[DFT (r2SCAN)] La4AuAl3 (P4/mmm): stiffness matrix element C11 = 73.1 GPa, stiffness matrix element C12 = 35.8 GPa, stiffness matrix element C13 = 52.9 GPa, stiffness matrix element C33 = 59.3 GPa, stiffness matrix element C44 = 35.0 GPa, stiffness matrix element C66 = 46.3 GPa
[r²SCAN+rVV10] GaCr3VTe8 (R3m): bare plasma frequency ω_pl = 0.59 eV, √⟨v_F²⟩ = 2.21 ×10⁵ m/s, ρλ = 428 ×10⁻¹⁶ Ω m², minimum unscreened plasma frequency = 0.54 eV, largest principal value of ω_p = 0.62 eV, resistivity–mean free path product along the best axis = 411 ×10⁻¹⁶ Ω m²
[DFT (r2SCAN)] SrBiO2Br (Cmcm): Br 4p PDOS per atom integrated over occupied states = 5.7, occupied Br 4p band center relative to the valence band maximum = -1.88 eV
[DFT (r2SCAN)] TlGaP4O12 (C2/m): Tl 6s PDOS per atom integrated over occupied states = 1.9, occupied Tl 6s band center relative to the valence band maximum = -1.39 eV, Tl 6p PDOS per atom integrated over occupied states = 0.4, occupied Tl 6p band center relative to the valence band maximum = -3.09 eV, Ga 4s PDOS per atom integrated over occupied states = 0.5, occupied Ga 4s band center relative to the valence band maximum = -8.13 eV
[DFT (r2SCAN)] dipalladium silicide (P4/nmm): stiffness matrix element C11 = 217 GPa, stiffness matrix element C12 = 154 GPa, stiffness matrix element C13 = 132 GPa, stiffness matrix element C33 = 343 GPa, stiffness matrix element C44 = 50.3 GPa, stiffness matrix element C66 = 100 GPa
[DFT (r2SCAN)] Nb2CoB2 (P4/mbm): ρλ along the worst axis = 20.8 ×10⁻¹⁶ Ω m², transport spin polarization P_t = 3 %
[r²SCAN+U+rVV10] Cs3KMn2Br8 (P-3m1): mean Bader basin volume V_Bader of Cs = 42.7 Å3, mean Bader basin volume V_Bader of K = 19.5 Å3, mean Bader basin volume V_Bader of Mn = 15.0 Å3, mean Bader basin volume V_Bader of Br = 45.7 Å3
[DFT (r2SCAN)] Sr2MnRh3Ge4 (P-4m2): compression modulus = 96 GPa